Calculated properties

Calculations on a Sb monomer on Hf(0001) with r²SCAN+rVV10 (remark: not checked against measurements; the slab's magnetism may be an artefact) yield an adsorption energy relative to the free atom (negative = bound) of -4.571 eV.

Calculations on an isolated Ge adatom on a 1T-SnS2 monolayer with r²SCAN+rVV10 (remark: not checked against measurements; may depend on the cell and k-mesh) yield an adsorption energy relative to the free atom (negative = bound) of -2.400 eV.

With r²SCAN+rVV10, we obtain for a single Ag adatom on Cu(111) under 3% of biaxial tension (remark: this method missed its lab check on metal adatoms) an adsorption energy relative to the free atom (negative = bound) of -2.684 eV.

With r²SCAN+rVV10, we obtain for an individual Mn adatom on Ta(110) at +1.5% (tensile) in-plane biaxial strain (remark: this method missed its lab check on metal adatoms) an adsorption energy relative to the free atom (negative = bound) of -3.460 eV.

With r²SCAN+rVV10, we obtain for a lone tungsten atom on rhodium (111) carrying 25% of a monolayer of nitrogen (remark: this method missed its lab check on metal adatoms; the slab's magnetism may be an artefact; the added element's arrangement is assumed) an adsorption energy relative to the free atom (negative = bound) of -8.037 eV.

Calculations on a single Al adatom on Al(111) with 25% of the surface-layer atoms replaced by Ir with r²SCAN+rVV10 (remark: this method missed its lab check on metal adatoms; a lower site may have been missed; the adatom is metastable, as it's lower once it enters or rearranges the surface; the added element's arrangement is assumed) yield an adsorption energy relative to the free atom (negative = bound) of -2.588 eV.

With DFT (PBEsol), we obtain for a Nb monomer on Re(0001) (remark: the same calculation in r2SCAN+rVV10 missed its lab check on metal adatoms) an adsorption energy relative to the free atom (negative = bound) of -6.931 eV.

With RPBE, we obtain for a N monomer on Ag(100) (remark: not checked against measurements) an adsorption energy relative to the free atom (negative = bound) of -2.303 eV.

With r²SCAN+rVV10, we obtain for a single Ga adatom on Au(100) (remark: this method missed its lab check on metal adatoms) an adsorption energy relative to the free atom (negative = bound) of -3.768 eV.

With r²SCAN+rVV10, we obtain for a Bi monomer on Zn(0001) (remark: this method missed its lab check on metal adatoms) an adsorption energy relative to the free atom (negative = bound) of -1.958 eV.

Calculations on a single Rh adatom on TiN(111), with a full layer of O in the places of the next N, and H on one O in three with rev-vdW-DF2 (remark: the same calculation in r2SCAN+rVV10 missed its lab check on metal adatoms; a lower site may have been missed; the adatom is metastable, as it's lower once it enters or rearranges the surface; it has partly or wholly broken a bond of the surface; an idealized termination) yield an adsorption energy relative to the free atom (negative = bound) of -2.923 eV.

With RPBE, we obtain for the W monomer on Mo(110) with a quarter of the first-layer atoms replaced by Zn (remark: the same calculation in r2SCAN+rVV10 missed its lab check on metal adatoms; the added element's arrangement is assumed) an adsorption energy relative to the free atom (negative = bound) of -5.989 eV.

With rev-vdW-DF2, we obtain for a single Ag adatom on graphene under 1.5% of biaxial tension (remark: the same calculation in r2SCAN+rVV10 missed its lab check on metal adatoms) an adsorption energy relative to the free atom (negative = bound) of -0.182 eV.

Calculations on an isolated Mn adatom on a 1T-ZrS2 monolayer with DFT (PBEsol) (remark: the same calculation in r2SCAN+rVV10 missed its lab check on metal adatoms; a closer site of lower spin may have been missed) yield an adsorption energy relative to the free atom (negative = bound) of -3.791 eV.

Calculations on a lone copper atom on platinum (111) carrying 25% of a monolayer of nitrogen with RPBE (remark: the same calculation in r2SCAN+rVV10 missed its lab check on metal adatoms; the added element's arrangement is assumed) yield an adsorption energy relative to the free atom (negative = bound) of -2.317 eV.

Calculations on a single Ga adatom on monolayer MoSe2 with DFT (PBEsol) (remark: the same calculation in r2SCAN+rVV10 missed its lab check on metal adatoms) yield an adsorption energy relative to the free atom (negative = bound) of -1.370 eV.